r²SCAN predicts that intermetallic Mg4Ta3W2Au5 (space group P4/mmm, tetragonal) has a G-modulus of 52 GPa and a tensile modulus of 137 GPa.

r²SCAN predicts that the molybdenum silicide Mo19Si5 (space group Pmmm, orthorhombic) has a G-modulus of 126 GPa and a tensile modulus of 325 GPa.

r2SCAN+rVV10 predicts that AlGaH4SeSBrCl5 (space group P1, triclinic) has a G-modulus of 6 GPa and a tensile modulus of 15 GPa.

r²SCAN predicts that NiAs-type iron mononitride has a G-modulus of 109 GPa and a tensile modulus of 227 GPa.

r²SCAN predicts that intermetallic Hf3TiAl3 (space group P6mm, hexagonal) has a G-modulus of 97 GPa and a tensile modulus of 231 GPa.

r²SCAN predicts that the barium strontium mercury germanide BaSrHgGe (space group F-43m, cubic) has a G-modulus of 22 GPa and a tensile modulus of 55 GPa.

r²SCAN predicts that Hf2Be2C3 (space group R-3m) has a G-modulus of 207 GPa and a tensile modulus of 478 GPa.

r²SCAN predicts that PoO2 (space group Pa-3) has a G-modulus of 72 GPa and a tensile modulus of 190 GPa.

r²SCAN predicts that CdAs2 (cadmium diarsenide) (space group I4122, tetragonal) has a G-modulus of 22 GPa and a tensile modulus of 56 GPa.

r²SCAN gives the cesium zinc selenide Cs2Zn3Se4 (space group Ibam, orthorhombic) a G-modulus of 16 GPa and a tensile modulus of 40 GPa.

r2SCAN+rVV10 gives Ga4SbAs3 (space group P-43m) a G-modulus of 43 GPa and a tensile modulus of 107 GPa.

r2SCAN+rVV10 gives CdGeTe2 (space group Pnma, orthorhombic) a G-modulus of 13 GPa and a tensile modulus of 33 GPa.